Computed values

Formula; Symmetry; System; Functional; Remark; Result
GaIn2N3; P3m1; H_i[0] center, 36-atom cell, μ_i = μ_i(pure element); PBEsol+D3(BJ); doubtful: it includes the strain energy of another functional's geometry; E_form 0.7 eV
MoTiS2Se2; P3m1; -; GFN1-xTB (tight binding); doubtful: it relaxed to a cell whose proportions differ from the given one's by over 8%; near-Fermi-level density of states (DOS, window half-width ≈ 0.4 eV) 0.451 states/eV per atom
BiSbSe2Te; R3m; Sb_Te[0] center, 35-atom cell, μ_i = μ_i(pure element); SevenNet-l3i5+D3(BJ) (machine-learned potential); -; E_form 0.7 eV
AlNb; P-6m2; -; DFT-PBE; -; "near-Fermi-level density of states (DOS, window half-width ≈ 0.2 eV) 0.673 states/eV per atom; mean magnitude of the group velocity on the Fermi surface 4.791 10⁵ m/s"
SnGe3I8; R-3m; -; DFT (LDA); -; bulk modulus 19 GPa
ZnCdMg2O4(010) slab; Cm; 8.4 Å slab; DFT-PBE; -; "mean distance to the closest neighbouring atom 1.975 Å; film thickness t from the outermost nuclear positions 7.095 Å; minimum interatomic distance 1.890 Å"
Ga4In4S3Se5; Pm; -; DFT (LDA); -; cell volume per atom 25 Å³/atom
titanium monosilicide; -; (010)-cut slab, ≈8-Å-thick layer; DFT-PBE; -; near-Fermi-level density of states (DOS, window half-width ≈ 0.2 eV) 0.869 states/eV per atom
lithium arsenide(111) slab; Pm-3m; 6.8 Å slab; DFT-PBEsol; -; surface formation energy 0.5 J/m2
Sb2SeTe2; R3m; 2D sheet, N = 2 layers; PBE+D3(BJ); -; "mean distance to the closest neighbouring atom 2.952 Å; distance between the outermost atomic planes 17.03 Å; avg. interlayer spacing 9.779 Å"
MoWSSe3; P3m1; S_W[0] center, 24-atom cell, μ_i = μ_i(pure element); r2SCAN+D3(BJ); -; E_form 5.0 eV
HfZrTi2Si8; Cm; Ta substituting for Ti, 1 in 4; rev-vdW-DF2; -; near-Fermi-level density of states (DOS, window half-width ≈ 0.4 eV) 0.336 states/eV per atom